{"compound": "Nb2Br7F3", "space_group": "C2", "system": "start: r²SCAN", "method": "G0W0 from r2SCAN", "least direct gap by G0W0 from r2SCAN [eV]": 3.71, "excess of the least direct gap over the band gap by G0W0 from r2SCAN [eV]": 0.00}